Calculated properties

InAu₂Sb [Pm, #6], neutral Au vacancy defect (Vac_Au) (next to 2 Au, 4 In and 2 Sb), supercell of 32 atoms by HISS => density of electronic states g(E) within roughly 0.4 eV on either side of the Fermi level 0.331 states/eV per atom
Pt₃GeBi₅(101̄0) slab [P31m, #157], 17.1 Å thick layer by HSE06 => calculated band gap Eg 0.00 eV
Fe₂Co₃Ga(101̄0) slab [P3̄m1, #164], 6.9 Å thick layer by HSE06 => magnetic moment 1.96 μB/atom
Mg₄Pt₂InAl [P6̄m2, #187] by vdW-DF => density of electronic states g(E) within roughly 0.4 eV on either side of the Fermi level 0.290 states/eV per atom
Pd₆Sn₂Te [P6̄2m, #189], Pb-for-Pd substitution (Pb_Pd) (13-fold site), site fraction 1/18 by PBEsol (remark: doubtful) => energy of substitution 1.80 eV
LuCuO3 [Pnma], (100) surface, 6.1 Å film by PBEsol => specific surface energy 1.10 J/m2
In₄Ga₄As₃Sb₅ [P1, #1], neutral Sb antisite on the Ga site (Sb_Ga) (site 4 of 4), supercell of 32 atoms by r2SCAN => calculated maximum gap around the Fermi energy 0.283 eV, calculated E_gap (HOMO-LUMO) 0.283 eV
USeO₅ [P2₁/m, #11], P-for-O substitution (P_O) (site 1 of 3), site fraction 1/20 by rVV10 => a-axis lattice constant 4.373 Å, lattice parameter b 9.654 Å, length of lattice vector c 5.415 Å, mean nearest-neighbor distance dNN of the dopant site 2.241 Å, relative change in volume per atom 5.168 %